At the LC-ωPBE-D3(BJ)/SMD//B3LYP-D4 level, the aqueous reaction in which the HO2⁻ anion oxidizes the silicon–germanium bond of the SiGe model cluster SiHF2-GeH3 (stepwise oxidation mechanism, 3 additional explicit waters, etchant concentration 1 mol/L) (remark: this method missed its lab check; ωB97M-V's barriers for Ge and SiGe are far above those from measured etch rates) shows a Gibbs energy barrier at 25 °C (largest rise from the reactants or any minimum reached first) of 56.4 kJ/mol and a log10 of the Eyring rate per bond in s⁻¹ (25 °C, 1 mol/L of etchant) of 2.9.
According to ωB97X-D3(BJ), gaseous W(SiMe3)F5⁻ (doublet, anion of: pentafluoro(trimethylsilyl)tungsten) has a Hirshfeld charge on the W atom of 0.57 e, a Hirshfeld charge on the trimethylsilyl ligand of -0.26 e, a least positive Hirshfeld charge on one F atom of -0.32 e, a most positive Hirshfeld charge on one F atom of -0.21 e, a Hirshfeld spin population on the W atom of 0.79 and a Hirshfeld spin population on the trimethylsilyl ligand of 0.03.